formula, symmetry, case, method, remark, electron band mass [m0]
KSrSCl, #160, -, LDA, -, 0.37
Ba2SrCaO8, Immm, -, HLE17, doubtful, 1.05
Cu2MgSiTe4, #121, -, r2SCAN, -, 0.35
Cd2HgZnTe4, Cm, -, r2SCAN, -, 0.07
yttrium gallium oxide (YGaO3), #161, -, LDA, -, 0.48
Mg3Zn3S2Se2Te2, P1, -, rMS-RPBEl, -, 0.19
B1 CsF, -, +1.5% biaxial strain in the (001) plane, PBEsol, -, 0.41
HgBiOTe, #5, -, r2SCAN, doubtful: the gap is so narrow that the bands may be inverted, 0.34